DFT results

Q: What does r2SCAN give for Al₅SbP₃As (space group P1) (remark: doubtful: it includes the strain energy of another functional's geometry)?
A: The alloy formation enthalpy from the I-4 parent compounds Al₅P₄As and Al₅Sb₄As is 25.50 meV/atom.